Task: estimate the LDA (SIESTA, unrelaxed, minimal basis) result for a (101̄3) GB in Ru with S inserted in interstice 1.
Answer: resistance-area product 0.3277 fΩ m²

Task: estimate the a tunnelling model on HSE06 + spin-orbit coupling result for a-Ti₀.₅₀Si₀.₅₀/Si contact sample 6 with interstitial As in the film (site 3, neighbors: 2 Ti, 6 Si).
Answer: log₁₀[ρ_c/(Ω cm²)] -9.10

Q: What does PET-MAD (a learned potential) give for O diffusion via Si²⁺-O-Si⁴⁺ at a SiO₂/Si(001) interface strained by +7.5% (model B, across 33: ∠Si-O-Si = 174°)?
A: The ΔE of the hop is 0.000 eV and the E_mig is 0 eV.